Calculated properties

crystal; space group; case; method; remark; result
sapphire (aluminum oxide); -; C_Al–Ge_Al complex, lowest-energy structure taken separately for each charge; DD-r²SCAN; not checked against measurements; "lowest principal elastic dipole moment at charge 0 (positive sign: defect expands the lattice) -0.5 eV; second-largest principal component of the elastic dipole tensor for charge state 0 (positive if the defect expands the lattice) -0.5 eV; maximum eigenvalue of the elastic dipole tensor Pij for q = 0 (positive = expansive) 5.5 eV"
rhombohedral LAO; R-3c, rhombohedral; Ca_La–Hf_Al complex, lowest-energy structure taken separately for each charge; HSE; "rough, as the host's stress is far from linear; the supercell may bias an open shell's anisotropy; not checked against measurements"; "P_min (q = +1, EF at VBM), lowest principal value of the elastic dipole tensor Pij (P > 0 for expansion) 12.8 eV; intermediate principal component of the defect elastic dipole in charge state +1, Fermi energy at the valence-band maximum, positive for a defect that expands the host 17.5 eV; largest principal value of the elastic dipole tensor in charge state +1 with the Fermi level at the VBM (positive for lattice expansion) 22.0 eV"
diamond-cubic Ge; Fd-3m; Bi on Ge's site next to interstitial H, in its lowest form at each charge; DD-r²SCAN; -; "lowest principal elastic dipole moment at charge 0 (positive sign: defect expands the lattice) 8.0 eV; second-largest principal component of the elastic dipole tensor for charge state 0 (positive if the defect expands the lattice) 8.0 eV; maximum eigenvalue of the elastic dipole tensor Pij for q = 0 (positive = expansive) 11.0 eV"
gallium arsenide (GaAs); -; Mg_Ga–O_As complex, lowest-energy structure taken separately for each charge; r²SCAN; -; "P_min (q = -1, EF at VBM), lowest principal value of the elastic dipole tensor Pij (P > 0 for expansion) -9.7 eV; intermediate principal component of the defect elastic dipole in charge state -1, Fermi energy at the valence-band maximum, positive for a defect that expands the host -8.7 eV; largest principal value of the elastic dipole tensor in charge state -1 with the Fermi level at the VBM (positive for lattice expansion) 1.2 eV"
disilicon dinitride oxide (Si2N2O); Cmc2_1, orthorhombic; C_i center, most stable configuration on the diffusion path; r²SCAN; "a rival form or path lies close; not checked against measurements"; "lowest principal elastic dipole moment at charge 0 (positive sign: defect expands the lattice) 2.7 eV; second-largest principal component of the elastic dipole tensor for charge state 0 (positive if the defect expands the lattice) 6.2 eV; maximum eigenvalue of the elastic dipole tensor Pij for q = 0 (positive = expansive) 10.8 eV"
beta-gallium(III) oxide; C2/m, monoclinic; Ti_Ga–Zn_Ga complex, lowest-energy structure taken separately for each charge; DD-r²SCAN; "the supercell may bias an open shell's anisotropy; not checked against measurements"; "P_min (q = -1, EF at VBM), lowest principal value of the elastic dipole tensor Pij (P > 0 for expansion) 7.2 eV; intermediate principal component of the defect elastic dipole in charge state -1, Fermi energy at the valence-band maximum, positive for a defect that expands the host 7.7 eV; largest principal value of the elastic dipole tensor in charge state -1 with the Fermi level at the VBM (positive for lattice expansion) 9.7 eV"
magnesium oxide (MgO); -; B_Mg–Na_Mg complex, lowest-energy structure taken separately for each charge; DD-r²SCAN; not checked against measurements; "lowest principal elastic dipole moment at charge 0 (positive sign: defect expands the lattice) 2.4 eV; second-largest principal component of the elastic dipole tensor for charge state 0 (positive if the defect expands the lattice) 5.7 eV; maximum eigenvalue of the elastic dipole tensor Pij for q = 0 (positive = expansive) 11.8 eV"
A-lanthana; -; Y_La–O_i complex, lowest-energy structure taken separately for each charge; DD-r²SCAN; not checked against measurements; "lowest principal elastic dipole moment at charge 0 (positive sign: defect expands the lattice) 0.1 eV; second-largest principal component of the elastic dipole tensor for charge state 0 (positive if the defect expands the lattice) 3.6 eV; maximum eigenvalue of the elastic dipole tensor Pij for q = 0 (positive = expansive) 10.1 eV"
β-silicon nitride; -; Ge_Si–Hf_Si complex, lowest-energy structure taken separately for each charge; HSE; not checked against measurements; "P_min (q = -2, EF at VBM), lowest principal value of the elastic dipole tensor Pij (P > 0 for expansion) 10.1 eV; intermediate principal component of the defect elastic dipole in charge state -2, Fermi energy at the valence-band maximum, positive for a defect that expands the host 25.6 eV; largest principal value of the elastic dipole tensor in charge state -2 with the Fermi level at the VBM (positive for lattice expansion) 41.6 eV"
4H-silicon carbide; P6_3mc, hexagonal; Sc_Si–O_i complex, lowest-energy structure taken separately for each charge; HSE; not checked against measurements; "lowest principal elastic dipole moment at charge 0 (positive sign: defect expands the lattice) 10.7 eV; second-largest principal component of the elastic dipole tensor for charge state 0 (positive if the defect expands the lattice) 26.4 eV; maximum eigenvalue of the elastic dipole tensor Pij for q = 0 (positive = expansive) 44.2 eV"
zircon-type hafnium silicate; -; P_Si–Ti_Hf complex, lowest-energy structure taken separately for each charge; r²SCAN; not checked against measurements; "P_min (q = +1, EF at VBM), lowest principal value of the elastic dipole tensor Pij (P > 0 for expansion) -12.2 eV; intermediate principal component of the defect elastic dipole in charge state +1, Fermi energy at the valence-band maximum, positive for a defect that expands the host -12.1 eV; largest principal value of the elastic dipole tensor in charge state +1 with the Fermi level at the VBM (positive for lattice expansion) -11.7 eV"
wurtzite GaN; P63mc; Ca on Ga's site next to P on N's site, in its lowest form at each charge; HSE; not checked against measurements; "P_min (q = +1, EF at VBM), lowest principal value of the elastic dipole tensor Pij (P > 0 for expansion) 19.8 eV; intermediate principal component of the defect elastic dipole in charge state +1, Fermi energy at the valence-band maximum, positive for a defect that expands the host 31.6 eV; largest principal value of the elastic dipole tensor in charge state +1 with the Fermi level at the VBM (positive for lattice expansion) 38.9 eV"
zinc-blende boron nitride; -; Mg_B–V_N complex, lowest-energy structure taken separately for each charge; DD-r²SCAN; not checked against measurements; "lowest principal elastic dipole moment at charge 0 (positive sign: defect expands the lattice) 12.2 eV; second-largest principal component of the elastic dipole tensor for charge state 0 (positive if the defect expands the lattice) 16.1 eV; maximum eigenvalue of the elastic dipole tensor Pij for q = 0 (positive = expansive) 16.1 eV"
bixbyite In2O3; Ia-3; Si on In's site next to Zn on In's site, in its lowest form at each charge; r²SCAN; not checked against measurements; "lowest principal elastic dipole moment at charge 0 (positive sign: defect expands the lattice) -17.1 eV; second-largest principal component of the elastic dipole tensor for charge state 0 (positive if the defect expands the lattice) -12.1 eV; maximum eigenvalue of the elastic dipole tensor Pij for q = 0 (positive = expansive) -9.0 eV"
monoclinic HfO2; P21/c; Ca on Hf's site next to F on O's site, in its lowest form at each charge; r²SCAN; not checked against measurements; "P_min (q = -1, EF at VBM), lowest principal value of the elastic dipole tensor Pij (P > 0 for expansion) 6.8 eV; intermediate principal component of the defect elastic dipole in charge state -1, Fermi energy at the valence-band maximum, positive for a defect that expands the host 8.3 eV; largest principal value of the elastic dipole tensor in charge state -1 with the Fermi level at the VBM (positive for lattice expansion) 14.7 eV"
α-quartz silica; P3_221, trigonal; Ge_Si–O_i complex, lowest-energy structure taken separately for each charge; DD-r²SCAN; not checked against measurements; "lowest principal elastic dipole moment at charge 0 (positive sign: defect expands the lattice) -0.6 eV; second-largest principal component of the elastic dipole tensor for charge state 0 (positive if the defect expands the lattice) 2.0 eV; maximum eigenvalue of the elastic dipole tensor Pij for q = 0 (positive = expansive) 11.4 eV"
monoclinic zirconium dioxide; P2_1/c, monoclinic; Ta_Zr–V_O complex, lowest-energy structure taken separately for each charge; DD-r²SCAN; "the supercell may bias an open shell's anisotropy; not checked against measurements"; "lowest principal elastic dipole moment at charge 0 (positive sign: defect expands the lattice) -6.9 eV; second-largest principal component of the elastic dipole tensor for charge state 0 (positive if the defect expands the lattice) -5.8 eV; maximum eigenvalue of the elastic dipole tensor Pij for q = 0 (positive = expansive) -4.2 eV"
aluminum nitride (AlN); -; Be_Al–Ca_Al complex, lowest-energy structure taken separately for each charge; r²SCAN; not checked against measurements; "lowest principal elastic dipole moment at charge 0 (positive sign: defect expands the lattice) -0.7 eV; second-largest principal component of the elastic dipole tensor for charge state 0 (positive if the defect expands the lattice) 8.3 eV; maximum eigenvalue of the elastic dipole tensor Pij for q = 0 (positive = expansive) 16.3 eV"
cubic Y2O3; Ia-3; Al on Y's site next to a vacancy of O, in its lowest form at each charge; r²SCAN; "the supercell may bias an open shell's anisotropy; not checked against measurements"; "P_min (q = +1, EF at VBM), lowest principal value of the elastic dipole tensor Pij (P > 0 for expansion) -15.9 eV; intermediate principal component of the defect elastic dipole in charge state +1, Fermi energy at the valence-band maximum, positive for a defect that expands the host -13.7 eV; largest principal value of the elastic dipole tensor in charge state +1 with the Fermi level at the VBM (positive for lattice expansion) -10.3 eV"
wurtzite BeO; P63mc; interstitial W, in the lowest form on its migration path; HSE; "a rival form or path lies close; the supercell may bias an open shell's anisotropy; not checked against measurements"; "P_min (q = +2, EF at VBM), lowest principal value of the elastic dipole tensor Pij (P > 0 for expansion) 24.5 eV; intermediate principal component of the defect elastic dipole in charge state +2, Fermi energy at the valence-band maximum, positive for a defect that expands the host 33.5 eV; largest principal value of the elastic dipole tensor in charge state +2 with the Fermi level at the VBM (positive for lattice expansion) 36.6 eV"
indium phosphide (InP); -; Ir_In center, lowest-energy structure taken separately for each charge; HSE; the spin is unsure; "lowest principal elastic dipole moment at charge 0 (positive sign: defect expands the lattice) -10.4 eV; second-largest principal component of the elastic dipole tensor for charge state 0 (positive if the defect expands the lattice) -5.4 eV; maximum eigenvalue of the elastic dipole tensor Pij for q = 0 (positive = expansive) -5.4 eV"
silicon (Si); -; Bi_Si–C_Si complex, lowest-energy structure taken separately for each charge; HSE; -; "lowest principal elastic dipole moment at charge 0 (positive sign: defect expands the lattice) -7.9 eV; second-largest principal component of the elastic dipole tensor for charge state 0 (positive if the defect expands the lattice) -7.9 eV; maximum eigenvalue of the elastic dipole tensor Pij for q = 0 (positive = expansive) 3.8 eV"
ordered Hf0.5Zr0.5O2; Pc, monoclinic; W_Hf–Y_Zr complex, chemically ordered alloy, most stable configuration at every charge state; HSE; "the supercell may bias an open shell's anisotropy; not checked against measurements"; "P_min (q = -1, EF at VBM), lowest principal value of the elastic dipole tensor Pij (P > 0 for expansion) 1.4 eV; intermediate principal component of the defect elastic dipole in charge state -1, Fermi energy at the valence-band maximum, positive for a defect that expands the host 5.9 eV; largest principal value of the elastic dipole tensor in charge state -1 with the Fermi level at the VBM (positive for lattice expansion) 9.7 eV"
nickel (Ni); -; Zn_Ni–V_Ni complex, most stable configuration on the diffusion path; GGA-PBEsol; the same calculation in RPBE missed its lab check; "lowest principal value of the force dipole tensor (positive when it dilates the crystal) -3.3 eV; middle principal value of the elastic dipole tensor Pij (positive = expands the crystal) -2.5 eV; largest eigenvalue of the defect force-dipole tensor (positive when the defect expands the lattice) -1.9 eV"